Crystal  Space group  Case  Method  Remark  net reaction energy per atom removed [eV]
HfF4(100) facet  -  reaction Hf* + 4 F* + 4 SiCl4(g) → Hf vacancy + HfCl4(g) + 4 SiFCl3(g) at a top Hf atom (originally bonded to 6 F), A = 1.52 nm² per surface cell  rev-vdW-DF2//r2SCAN+rVV10  r2SCAN+rVV10 missed its lab check on which materials etch  1.61
m-HfO2(-111) chlorinated to 9.2 Cl per nm²  -  reaction Hf* + 4 Cl* + H2(g) → Hf vacancy + HfHCl3(g) + HCl(g) at a top Hf atom (originally bonded to 4 O and 3 Cl), A = 1.31 nm² per surface cell  RPBE//r2SCAN+rVV10  r2SCAN+rVV10 missed its lab check on which materials etch; includes the strain of a crowded layer; may include a rearrangement of the surface  -0.61
amorphous-state AlF3  -  reaction Al* + 3 F* + SiCl4(g) → Al vacancy + AlF2Cl(g) + SiFCl3(g) at a top Al atom (originally bonded to 5 F), A = 1.39 nm² per surface cell  r2SCAN+rVV10  this method missed its lab check on which materials etch; one site of one small amorphous model  4.06
β-phase ZrF4(-111)  -  reaction Zr* + 4 F* + 3 Hacac(g) → Zr vacancy + ZrF(acac)3(g) + 3 HF(g) at a top Zr atom (originally bonded to 6 F), A = 1.80 nm² per surface cell  rev-vdW-DF2//r2SCAN+rVV10  r2SCAN+rVV10 missed its lab check on which materials etch  2.12
fluorinated α-Al2O3(0001), with 15.3 F per nm²  -  reaction Al* + 3 F* + 3 HCl(g) → Al vacancy + AlCl3(g) + 3 HF(g) at a top Al atom (originally bonded to 3 O and 3 F), 1.37 nm² cell  r2SCAN+rVV10  this method missed its lab check on which materials etch  5.53
bulk crystalline LaF3  P-3c1  etch reaction LaF3(s) + 2 CH3COOH(g) → LaF(CH3COO)2(g) + 2 HF(g)  rev-vdW-DF2//r2SCAN+rVV10  only r2SCAN+rVV10 has a lab check's verdict  3.72
bulk crystalline NiCl2  R-3m  etch reaction NiCl2(s) + TMEDA(g) → NiCl2(TMEDA)(g) (TMEDA = tetramethylethylenediamine)  HSE06-D3(BJ)//r2SCAN+rVV10  only r2SCAN+rVV10 has a lab check's verdict  0.19
HfF4(100)  -  reaction Hf* + 4 F* + H2(g) → Hf vacancy + HfHF3(g) + HF(g) at a top Hf atom (originally bonded to 6 F), 1.52 nm² cell  r2SCAN+rVV10  this method missed its lab check on which materials etch  5.80
GaF3(01-12) (6-fold coordinated site)  -  reaction Ga* + 3 F* + 2 Hhfac(g) → Ga vacancy + GaF(hfac)2(g) + 2 HF(g) at a top Ga atom (originally bonded to 6 F), A = 2.01 nm² per surface cell  RPBE//r2SCAN+rVV10  r2SCAN+rVV10 missed its lab check on which materials etch  1.68
fluorinated β-phase Ga2O3(010) with 11.6 F per square nanometre  -  reaction Ga* + 3 F* + C2H6(g) → Ga vacancy + GaF2(C2H5)(g) + HF(g) at a top Ga atom (originally bonded to 3 F and 2 O), A = 1.37 nm² per surface cell  HSE06-D3(BJ)//r2SCAN+rVV10  r2SCAN+rVV10 missed its lab check on which materials etch; the surface is metastable, as it has a lower form  4.85
bulk crystalline MgF2  P42/mnm  etch reaction MgF2(s) + 2 NH3(g) → MgF2(NH3)2(g)  HSE06-D3(BJ)//r2SCAN+rVV10  only r2SCAN+rVV10 has a lab check's verdict  2.00
fluorinated w-ZnO(10-10) (11.9 F/nm²)  -  reaction Zn* + 2 F* + 2 pyridine(g) → Zn vacancy + ZnF2(py)2(g) (py = pyridine) at a top Zn atom (originally bonded to 4 F and 1 O), A = 1.34 nm² per surface cell  HSE06-D3(BJ)//r2SCAN+rVV10  not checked against measurements; the surface is metastable, as it has a lower form  0.55